First-principles data

r²SCAN+rVV10 shifted to the HSE06 gap run on lithium gold iodide (LiAuI4) in P21/c finished: theoretical energy difference ΔE (absorption onset minus band gap) = 0.18 eV, absorption threshold for vertical transitions at α = 10 μm⁻¹ = 1.76 eV, absorption coefficient at 589 nm from direct transitions = 38 per μm, ideal solar cell efficiency for a 0.5 μm thick absorber with direct absorption only = 27.5 %
DFT-r2SCAN run on strontium rhodium germanide (Sr3Rh4Ge4) in I-43m finished: R(450 nm) = 48 %, R(550 nm) = 41 %, R(633 nm) = 48 %, R(650 nm) = 48 %
r²SCAN shifted to the HSE06 gap + SOC run on BaCaHgSb2 in Cmc21 finished: theoretical energy difference ΔE (absorption onset minus band gap) = 0.23 eV, absorption threshold for vertical transitions at α = 10 μm⁻¹ = 1.77 eV, absorption coefficient at 589 nm from direct transitions = 21 per μm, ideal solar cell efficiency for a 0.5 μm thick absorber with direct absorption only = 11.8 %
r²SCAN+rVV10 shifted to the HSE06 gap run on Li2NaAsI6 in R3 finished: absorption threshold for vertical transitions at α = 1 μm⁻¹ = 3.11 eV, theoretical energy difference ΔE (absorption onset minus band gap) = 0.01 eV, absorption threshold for vertical transitions at α = 10 μm⁻¹ = 3.18 eV, absorption coefficient at 589 nm from direct transitions = 0.00 per μm, ideal solar cell efficiency for a 0.5 μm thick absorber with direct absorption only = 3.3 %
r²SCAN+U run on rubidium lithium uranium bromide (RbLiUBr5) in C2/c finished: absolute value of the spin moment μS at the U site (SOC included) = 2.68 μB, total spin magnetization with SOC = 2.90 μB per formula unit
DFT-r2SCAN run on intermetallic YHfPt2 in P21/m finished: dNN(Hf–Pt) = 2.65 angstrom, dNN(Y–Pt) = 2.94 angstrom
DFT-r2SCAN run on YMgSn2 in I-42m finished: E_f = -0.56 eV atom⁻¹
DFT-r2SCAN run on intermetallic Sr2Cu7 in R-3m finished: free-carrier plasma energy without interband screening = 3.47 eV, unscreened plasma energy (minimum over polarisation directions) = 3.32 eV, energy of the lowest plasmon mode = 7.30 eV, plasmonic quality factor −ε1/ε2 at 633 nm = 1.1, solar absorptivity of the opaque material = 29 %, VLT (10 nm film) = 40 %
DFT-r2SCAN run on Ta3W2Fe in P4/mmm finished: mean Bader atomic volume of tantalum = 14.8 Å3, mean Bader atomic volume of tungsten = 18.7 Å3, mean Bader atomic volume of iron = 14.7 Å3
r²SCAN+rVV10 run on IrIn4S2 in C2/m finished: Bader partial charge averaged over Ir sites = -1.18 e, Bader partial charge averaged over In sites = 0.81 e, Bader partial charge averaged over S sites = -1.03 e
DFT-r2SCAN run on intermetallic LaMnIn5 in P4/mmm finished: dNN(Mn–In) = 2.83 angstrom, nearest-neighbour spacing d(In–In) = 2.99 angstrom, dNN(La–In) = 3.35 angstrom
DFT-r2SCAN run on Y6P2TeS3 in C2/m finished: dNN(Y–S) = 2.70 angstrom, dNN(Y–P) = 2.77 angstrom, dNN(Y–Te) = 3.02 angstrom
DFT-r2SCAN run on KBiSO4Cl2 in P212121 finished: K-site Vzz = -1.70 ×10²¹ V/m², EFG asymmetry (K) = 0.70, unsigned quadrupole coupling constant (QCC) of K = 2.47 MHz, highest NQR transition frequency for K = 1.33 MHz, Bi-site Vzz = -40.3 ×10²¹ V/m², EFG asymmetry (Bi) = 0.77
DFT-r2SCAN run on magnesium vanadium sulfide (MgV4S8) in P-1 finished: single-crystal elastic constant C24 = -4.1 GPa, single-crystal elastic constant C25 = 0.0 GPa, single-crystal elastic constant C26 = -2.5 GPa, single-crystal elastic constant C34 = -3.4 GPa, single-crystal elastic constant C35 = 0.7 GPa, single-crystal elastic constant C36 = 0.8 GPa
DFT-r2SCAN run on intermetallic Ba3Ni2Zn in Pnma finished: plasma energy = 1.39 eV, √⟨v_F²⟩ = 1.96 ×10⁵ m/s, ρλ = 54.1 ×10⁻¹⁶ Ω m², lowest free-carrier plasma energy = 1.20 eV, maximum plasma frequency = 1.69 eV, ρ0λ along the best axis = 39.1 ×10⁻¹⁶ Ω m²
DFT-r2SCAN run on Ca4Ge5Si2 in P2/m finished: ε″ (interband, 3 eV) = 12, ε″ (interband, 5 eV) = 7.1
DFT-r2SCAN run on intermetallic Ag3Ga2 in Pnma finished: Ag 4d partial density of states at the Fermi level per eV per Ag atom = 0.057, Ga 4s partial density of states at the Fermi level per eV per Ga atom = 0.10, Ga 4p partial density of states at the Fermi level per eV per Ga atom = 0.41
DFT-r2SCAN run on Zn3Mg4Sb2O12 in C2/c, 121Sb Mössbauer parameters finished: Sb IS vs. InSb = 7.67 mm/s, Sb quadrupole coupling constant = 3.02 mm/s, Sb-site Vzz = -6.90 ×10²¹ V/m², EFG asymmetry (Sb) = 0.32
DFT-r2SCAN run on PtP2O6 in Pmna finished: me* (DOS) = 7.1 m_0, NC (300 K) = 4.7e+20 per cm³, energy difference between the first and second conduction bands = 0.00 eV, hole effective mass = 4.3 m_0, hole DOS mass mdh = 8.7 m_0, NV (300 K) = 6.5e+20 per cm³
DFT-r2SCAN run on intermetallic LaMgCu2 in Pmmn finished: real permittivity ε′ at 633 nm = -5.0, ε″(633 nm) = 14
r²SCAN shifted to the HSE06 gap run on Zr2CoIrBi2 in Pm finished: refractive index for 589 nm light polarised parallel to the b-axis = 5.49, refractive index for 589 nm light polarised at an angle of 32° to the a-axis = 5.57, refractive index at 589 nm at 42° to the c axis = 5.60
DFT-r2SCAN run on ordered Hf0.5Zr1.5Ir in Pmc21 finished: average volume per atom = 20.4 A^3/atom
DFT-r2SCAN run on In2AuIrMg2Li2 in P-4m2 finished: number of electrons in occupied 5d states per Ir atom = 8.4, centroid of the occupied Ir 5d PDOS (EF = 0) = -2.28 eV, number of electrons in occupied 5d states per Au atom = 9.7, centroid of the occupied Au 5d PDOS (EF = 0) = -5.21 eV, number of electrons in occupied 5s states per In atom = 1.4, centroid of the occupied In 5s PDOS (EF = 0) = -6.19 eV
r²SCAN+rVV10 run on MgSrBaSbAs in Cmc21 finished: energy above the convex hull = 80 meV per atom, cohesive energy = 3.52 eV atom⁻¹, mass density = 4.46 g/cc, SOC-corrected formation energy = -1.155 eV atom⁻¹